Calculated properties

Task: estimate the DFT-r2SCAN result for the neutral oxygen vacancy (V_O) (site 3 of 3) in NO5Sc5 (space group C2/m, #12) (33-atom cell, from the pure elements).
Answer: formation energy 7.0 eV

Q: What does DFT-PBEsol give for the neutral aluminum vacancy (V_Al) in AlCuIrMg (space group F-43m, #216) (32-atom cell, from the pure elements) (remark: doubtful)?
A: The formation energy is 3.0 eV.

Task: estimate the DFT-PBEsol result for a neutral Mo-on-Re antisite (site 2 of 2) in a sheet of MoReS4 (36-atom cell, from the pure elements) (remark: doubtful: a missing or small moment may come from starting with too little spin, or none).
Answer: formation energy -1.3 eV

Q: What does rev-vdW-DF2 give for neutral interstitial iodine (I_i) in HfI3 (space group P-31m, #162) (24-atom cell, I-rich)?
A: The formation energy is 0.7 eV.

Q: What does DFT-HSE06 give for the neutral nitrogen vacancy (V_N) (4-fold site) in N3WY (space group Cmcm, #63) (30-atom cell, from the pure elements) (remark: doubtful: it includes the strain energy of another functional's geometry)?
A: The formation energy is 3.2 eV.

Task: estimate the PET-MAD-S 1.6 (machine-learned potential) result for the neutral scandium vacancy (V_Sc) (8-fold site) in AlCu2Sc3 (space group P4/mmm, #123) (24-atom cell, from the pure elements).
Answer: formation energy 2.4 eV

Q: What does SOGGA11 give for the neutral yttrium vacancy (V_Y) (next to 2 Pt and 14 Zn) in Pt2Y3Zn9 (space group C2/m, #12) (28-atom cell, from the pure elements) (remark: doubtful: it includes the strain energy of another functional's geometry)?
A: The formation energy is 2.9 eV.

Q: What does SevenNet-l3i5 (machine-learned potential) give for a neutral Zn vacancy in MgCdZn2O4 (space group Pmm2) (32-atom cell, from the pure elements)?
A: The formation energy is 5.1 eV.

Task: estimate the DFT-PBEsol result for a neutral Mg vacancy (site 2 of 2) in Mg3Y2Si3N8 (space group Pm) (32-atom cell, from the pure elements).
Answer: formation energy 5.0 eV

Q: What does rSCAN give for neutral antisite scandium on the lanthanum sublattice (Sc_La) in LaO3Sc (space group P-6m2, #187) (45-atom cell, from the pure elements) (remark: doubtful: it includes the strain energy of another functional's geometry)?
A: The formation energy is -0.2 eV.

Q: What does DFT-PBEsol give for neutral antisite silicon on the germanium sublattice (Si_Ge) (site 8 of 8) in Ge8Si3Sn (space group Pm, #6) (24-atom cell, from the pure elements)?
A: The formation energy is 0.0 eV.

Task: estimate the DFT-HSE06 result for neutral antisite copper on the aluminum sublattice (Cu_Al) (5-fold site) in Al3CuLa2Zn4 (space group P-4m2, #115) (30-atom cell, from the pure elements) (remark: doubtful: it includes the strain energy of another functional's geometry).
Answer: formation energy 0.6 eV

Task: estimate the SevenNet-l3i5 (machine-learned potential) result for neutral interstitial scandium (Sc_i) in CO5Sc5 (space group C2/m, #12) (33-atom cell, from the pure elements).
Answer: formation energy -0.5 eV

Q: What does DFT-PBEsol give for a neutral Zn vacancy in LaScZn4 (space group F-43m) (24-atom cell, from the pure elements)?
A: The formation energy is 1.4 eV.

Task: estimate the DFT-PBEsol result for neutral antisite titanium on the aluminum sublattice (Ti_Al) (site 2 of 2) in Al4TaTi3 (space group C2/m, #12) (32-atom cell, from the pure elements).
Answer: formation energy 0.7 eV

Q: What does DFT-PBEsol give for neutral interstitial strontium (Sr_i) in O6SnSr4 (space group R-3c, #167) (44-atom cell, from the pure elements)?
A: The formation energy is 3.7 eV.